First-principles data

GaAlN2 in I-42d, at 300 K | r2SCAN | lattice thermal conductivity along the a axis: 98 W m⁻¹ K⁻¹ | LTC along the b-axis: 98 W m⁻¹ K⁻¹ | lattice thermal conductivity along [001]: 100 W m⁻¹ K⁻¹
NTa in I41md, No. 109, p-type carriers | HSE06 + SOC | thermopower at room temperature for a doping level of 1e+18 cm⁻³: 325 μV/K | thermopower at room temperature for a doping level of 1e+19 cm⁻³: 147 μV/K | thermopower at room temperature for a doping level of 1e+20 cm⁻³: 43 μV/K